DFT results

Calculations on H2O2* → 2 OH* on CO-precovered Rh(111) (9.9 CO/nm²) (1.01 nm² cell) with optB88-vdW//rev-vdW-DF2 (remark: the same calculation in rev-vdW-DF2 missed its lab check on clean surfaces' barriers; any barrier to entering the layer is left out) yield an apparent activation energy relative to the gas-phase reactant of -0.59 eV.
With rev-vdW-DF2, we obtain for the decomposition of *HCOOH to *HCO and *OH on (CH3)3CN-modified Mo(110) ((CH3)3CN coverage 2.9 nm⁻²) (1.75 nm² cell) (remark: this method missed its lab check on clean surfaces' barriers) an activation energy from the adsorbed reactant of 0.33 eV and a reverse barrier height, Eb,rev, from products at infinite separation on the surface of 1.79 eV.
With rev-vdW-DF2, we obtain for the band of the bend of SiH bonded to Ge and two Si (2 modes per cell) beside the reacting site before the step SiH2Cl2(g) → SiH2Cl* + Cl* (at two bonded surface atoms (bare Ge and bare Ge)) on Si(110) slab with H atoms on the remaining surface sites (1.3 nm² cell) an intensity-weighted mean harmonic frequency of 590 1/cm.
With r²SCAN, we obtain for KTaO3 (potassium tantalum oxide) (space group Pm-3m) (cubic perovskite structure, in shear on (001) along [110], other stresses relaxed) (remark: not checked against measurements; in r2SCAN an instability sets in before the peak) an engineering shear strain γ at the ideal shear strength of 42 %.
With LAK with a full core hole on r2SCAN geometries, we obtain for an O atom (neighbours Ga at 1.86 Å (which has 3 O), Zn at 1.99 Å (4 O), In at 2.09 Å (5 O); 2.78 Å from the defect) at an O vacancy (charge 0; the missing O was bonded to 2 Ga and 1 Zn; nearest metals Ga at 1.3 Å, Ga at 1.5 Å, Zn at 3.1 Å, Ga at 3.9 Å and In at 3.9 Å) in low-density non-crystalline InGaZnO4 (mass density 5.24 g/cm³) (remark: such values missed their lab check; a learned potential made the glass) an O K-edge XAS onset shift vs. the same atom in the defect-free structure of -0.43 eV and a shift of the intensity-weighted mean energy of the O K-edge absorption vs. the same atom with the defect absent of -0.08 eV.
Calculations on an Al atom (in CH3Al; bonded to C, and to 3 O of the surface) of reacted AlMe3 (split into CH3Al (on O), CH3 (on O) and CH3CuO (with CuO from the slab, with no bond to the surface)) on bare Cu2O(111) surface (coverage 0.81 per nm²) with PBEsol ΔSCF on r2SCAN+rVV10 geometries (remark: its lab check passed, but had no case like this; another termination may be more stable; the surface is metastable, as it has a lower form; includes a rearrangement of the slab; its calibration, in a metal, may not carry over; other products may be lower) yield an Al 2p3/2 BE (vs. E_vac of the adsorbate-free surface, one-point calibration to experiment) of 78.35 eV.
With rev-vdW-DF2 on r2SCAN+rVV10 geometries, we obtain for the reaction Al-O + H2 → Al-H + H-O of one molecule with one Al-O bond in amorphous Al3O3N (mean over 3 typical bonds) (remark: the same calculation in r2SCAN+rVV10 missed its lab check on reaction energies; a learned potential made the glass; the search is unsure in glasses with a metal; at some sites the attacked bond doesn't fully break) an overall reaction energy from the free gas molecule and guest-free glass to the product (negative if downhill) of 2.08 eV.
Calculations on an O atom (of a hydroxyl; neighbours Zn at 2.04 Å (which has 4 O), Zn at 2.13 Å (4 O), Zn at 2.17 Å (5 O); H at 0.975 Å; 0.97 Å from the defect) at interstitial H (charge +1; as a hydroxyl; nearest metals Zn at 2.4 Å, Zn at 2.4 Å, Zn at 2.5 Å, Zn at 2.8 Å and Zn at 2.8 Å) in amorphous In-Zn-O with In:Zn = 1:5 with LAK with a full core hole on r2SCAN geometries (remark: such values missed their lab check; a learned potential made the glass) yield an O K-edge XAS onset shift vs. the same atom in the defect-free structure of 2.00 eV and a shift of the intensity-weighted mean energy of the O K-edge absorption vs. the same atom with the defect absent of 0.63 eV.
With HSE, we obtain for near-interfacial V_O defect with one S atom added, a-HfO2 on a-InGa3Zn2O8 (0.2 Å into the amorphous HfO2 from interface 1) (remark: one site in one model; one charge is only metastable; the glass itself may hold the carrier; the passivant doesn't stay bonded at the defect; includes a wider rearrangement of the stack; an unsure charge correction; this method missed its lab check) a (+6/+5) charge transition level above the VBM of amorphous InGa3Zn2O8 of 3.29 eV.
With TASK, we obtain for an O vacancy in the interfacial region of orthorhombic HfO2(100) on amorphous SiO2 (5.7 Å into the orthorhombic HfO2 from interface 2, at a site bonded to 3 Hf) (remark: one site in one model; a nearby site is lower; a lower state of another sort isn't counted; the same calculation in HSE06 missed its lab check) an ε(+2/+1) − E_VBM (orthorhombic HfO2) of 3.26 eV.
Calculations on RuF5 + SiH(CH3)3 → RuHF4 + SiF(CH3)3 (gas-phase ligand exchange) with PW6B95-D3(BJ)//ωB97X-D3(BJ) (remark: not checked against measurements) yield an enthalpy of reaction at 298 K of -239.7 kJ/mol.
Calculations on a pair made of N replacing C and Be replacing Si in 4H-carborundum (space group P6_3mc) (4H polytype, charge -1, on the Si site with 4 C at 1.89 to 1.90 Å and the C site with 4 Si at 1.88 to 1.90 Å, atom: N with 3 Si at 1.82 Å and 1 Be at 2.09 Å, part of the defect) with PBEsol ΔSCF on r2SCAN geometries (remark: such values missed their lab check) yield a N 1s binding energy minus that of nitrogen substituting for carbon in charge state +1 of -1.61 eV.
Calculations on a substitutional Rh atom in diamond (carbon) (charge 0, spin 1/2, about C3v symmetry, nucleus: Rh with 12 C at 1.83 to 2.57 Å, part of the defect, 1.83 Å from the atom with the most spin) with HSE yield a net unpaired spin inside the atomic Voronoi polyhedron of 0.288 electrons, a site-projected net spin of s character (PAW sphere) of 0.002 electrons, a net p-electron spin within the atom's projector augmented-wave sphere of 0.095 electrons and a d-orbital spin population in the atom's PAW sphere of 0.186 electrons.
With r2SCAN+rVV10//rev-vdW-DF2, we obtain for CH2CH2OH on Ir(111) at an initial Cp coverage of 1.9 nm⁻² (1.61 nm² cell) (remark: the same calculation in rev-vdW-DF2 missed its lab check on clean surfaces; the layer has a lower arrangement that the search missed) an E_f [CH4(g)/H2O(g)/H2(g) reference] of 1.34 eV.
With r²SCAN, we obtain for an In atom (bonded to 6 O; 3.99 Å from the defect) at an O vacancy holding one H (charge -1; as H on metal; the missing O was bonded to 2 In and 1 Ga; nearest metals In at 2.0 Å, In at 2.1 Å, Ga at 2.1 Å, Zn at 2.7 Å and Zn at 3.2 Å) in a-InGaZnO (In:Ga:Zn = 2:1:1) (remark: such values missed their lab check, which had only other elements; a learned potential made the glass; it may ionize in a larger cell; metals trap two of the electrons, and in HSE06 such forms are almost never as stable as charge +1) a quadrupole coupling constant C_Q of ¹¹⁵In of -150 MHz and an asymmetry ηQ of the quadrupole coupling tensor of 0.31.
With HSE06 ΔSCF on r2SCAN geometries, we obtain for a pair made of the Li interstitial and a substitutional Si atom in Ge (germanium) (at the measured lattice, charge +1, atom: Li with 9 Ge at 2.53 to 2.85 Å and 1 Si at 2.86 Å, part of the defect) (remark: such values missed their lab check, which had only other elements; one k-point can split like atoms by about 0.3 eV) a Li 1s binding energy minus that of interstitial lithium in charge state +1 of -0.01 eV.
Calculations on diffusion of the interstitial H along the coincidence interface of Si-terminated NiSi2(111) with Ti-terminated TiN(111) (matched at 7:12 surface cells, rotated by 10.9°, TiN strained by -2.8% and -2.8%) with r²SCAN (remark: this method missed its lab check; an idealized interface) yield a defect segregation energy with respect to bulk NiSi2 (negative = bound) of -2.06 eV.
With HSE, we obtain for an O atom (bonded to 1 C at 1.42 Å and 1 Si at 1.61 Å with an angle of 121°; bonded to the added C; 3.9 Å into the amorphous SiO2 from the interface) at an O dangling bond (backed by one Si) with added CH3 (charge 0; 4.8 Å into the amorphous SiO2 from the interface) in a stack of SiO2 on Si(001) (remark: one small model of the interface) a ground-state IAO charge of O of -0.68 e.
With r2SCAN+rVV10, we obtain for the band of the symmetric Si-C stretch of CH3 bonded to Si (one mode per cell) at the reacting site after the step SiMe2(NMe2)2 → SiMe2(NMe2)* + NMe2* on bare monoclinic HfO2(-111) (1.3 nm² cell) (remark: such values missed their lab check in r2SCAN+rVV10; the product may have lower forms) a harmonic frequency ω of 694 1/cm and a harmonic freq. (deuterated, H → D) of 598 1/cm.
With r2SCAN+rVV10 with HSE06 band edges, we obtain for H replacing Te in ordered Mg0.75Cd0.25Te (space group P-43m) (an ordered alloy) (remark: a further charge may be stable; this method missed its lab check) a maximum stable charge state, q_max of 1 e and a lowest stable charge state of -1 e.
With LAK on r2SCAN geometries, we obtain for an O atom (bonded to 4 Ga; 3.93 Å from the defect) at an O vacancy (charge +2; the missing O was bonded to 3 Ga; nearest metals Ga at 2.1 Å, Ga at 2.1 Å, Ga at 2.2 Å, Ga at 3.1 Å and Ga at 3.1 Å) in amorphous Ga2O3 (remark: such values missed their lab check; a learned potential made the glass) a ¹⁷O QCC (C_Q) of 1.89 MHz.
With ωB97M-V/C-PCM//B3LYP-D4, we obtain for In–O bond cleavage in In(OH)2(H2O)-OIn(OH)2(H2O) (In2O3 cluster model) by two HF molecules in aqueous solution (3 further explicit waters, etchant at 1 mol/L, its parts already together, an alternative to the lowest path found, a path on which the metal first binds the new group) (remark: this method missed its lab check; the metal has fewer neighbors than in many solids, so may react far more easily than its film; the metal may hold too few waters; ωB97M-V's barriers on metals are below measured ones; forms with a further bridge, which can be much lower, were left out) an activation free energy at 25 °C (largest rise from the reactants or any earlier minimum) of 59.5 kJ/mol.
With RPBE on rescaled r2SCAN geometries, we obtain for an extra O atom in amorphous Ta50C25N25 (mean over cells, most stable site half filled in equilibrium with ideal triplet O2 gas) (remark: not checked against measurements; a most stable site has a host atom moved to another place, and a lower one may have been missed; a learned potential made the glass) a decimal logarithm of the gas-phase pressure in bar at 25 °C of -103.6, a decimal logarithm of the gas-phase pressure in bar at 100 °C of -80.8 and a decimal logarithm of the gas-phase pressure in bar at 400 °C of -40.6.
With LAK on r2SCAN geometries, we obtain for an O atom (bonded to 3 In and 1 Ga; 3.38 Å from the defect) at an O vacancy holding one H (charge +1; as H on metal; the missing O was bonded to 1 In, 1 Ga and 1 Zn; nearest metals Ga at 1.8 Å, Zn at 1.9 Å, In at 2.3 Å, Ga at 3.2 Å and Ga at 3.5 Å) in a-InGaZnO (In:Ga:Zn = 3:2:1) (remark: such values missed their lab check; a learned potential made the glass) a ¹⁷O QCC (C_Q) of 2.55 MHz.
Calculations on a free-standing (001) film of 5 cation layers cut from θ (C2/m) Al2O3 (indexed on a 11.8 × 2.9 × 5.6 Å cell, bare) with r2SCAN on r2SCAN+rVV10 geometries (remark: not checked against measurements) yield a specific surface energy (mean of both faces) of 1.92 J/m^2 and a magnitude of the vacuum-level offset between the two faces of 1.78 eV.
Calculations on one Ti interstitial in porous carbon-doped oxide (SiCOH) with a methyl-to-Si ratio of 2/3 (charge +1, mean over cells' lowest sites) with r²SCAN (remark: this method missed its lab check; the glass is a bond-switching model) yield a shortest Ti–X distance (X = any atom) of 1.74 Å.
Calculations on the band of the antisymmetric deformation of CH3 bonded to C (2 modes per cell) at the reacting site after the step Pt(MeCp)Me3 → Pt(MeCp)Me2* + Me* on Ru(0001), with a quarter layer of O in hcp hollows (2×2) (1.0 nm² cell) with r2SCAN+rVV10 (remark: such values missed their lab check in r2SCAN+rVV10; the product may have lower forms) yield an intensity-weighted mean harmonic frequency of 1476 1/cm and a harmonic freq. (deuterated, H → D) of 1058 1/cm.
Calculations on a pair made of S replacing O and F replacing O in alpha-quartz silicon(IV) oxide (net spin 1 μB at charge 0 and 0 μB at charge -1, in a metastable form at charge 0) with DD-r2SCAN (remark: it has rearranged away from the named sites; one charge is never the lowest (negative U); such values missed their lab check) yield a relaxation energy in charge state 0, from the equilibrium geometry of charge state -1 of 2.06 eV and a relaxation energy in charge state -1, from the equilibrium geometry of charge state 0 of 3.56 eV.
Calculations on migration of the H atom deeper into W at its (100) surface (1.2 H atoms/nm², from its most stable site up to 2.15 Å deep to that 2.15 to 4.3 Å deep) with RPBE on rescaled rev-vdW-DF2 geometries (remark: the same calculation in rev-vdW-DF2 missed its lab check) yield an energy barrier for the entire pathway, neglecting zero-point vibrational energy of 0.41 eV.
Calculations on Si on Zn's site with added H near the interface of amorphous Al2O3 on ZnO(11-20) (2.4 Å into the ZnO from interface 1) with HSE (remark: one site in one model; not checked against measurements) yield a ΔE_rxn for passivation at EF = (EC + EV)/2 of ZnO (molecular H2 reservoir, negative = exothermic) of -0.45 eV.
With HSE06-D3(BJ)//r2SCAN+rVV10, we obtain for the ligand transfer F* + HBr → Br* + HF, which hands Br to a top Hf atom (originally bonded to 6 F) on amorphous HfF4 (1.39 nm² cell) (remark: r2SCAN+rVV10 missed its lab check on barriers; one site of one small amorphous model) an activation energy from the adsorbed state of 0.42 eV, a transition state energy with respect to the separated reactants of -0.06 eV, an energy barrier of the back reaction from the adsorbed products of 0.31 eV and an overall barrier including desorption (largest rise from any state to a later one) of 0.53 eV.
Calculations on one Pb atom on free-standing graphene with a divacancy whose 4 rim atoms are replaced by N and O in turn with HSE06+rVV10 on r2SCAN+rVV10 geometries (remark: not checked against measurements) yield a penetration barrier through the sheet from the landing site of 2.95 eV.